| formula | symmetry | case | theory | maximum host-atom displacement [Å] |
|---|---|---|---|---|
| rhombohedral Zn₃Mg₄ | No. 148 | Bᵢ⁰ defect, 28 atoms/cell | DFT-r2SCAN | 0.541 |
| hexagonal Pt₂LaSrP₂ | No. 194 | Oᵢ⁰ defect, 36 atoms/cell | DFT-r2SCAN | 0.183 |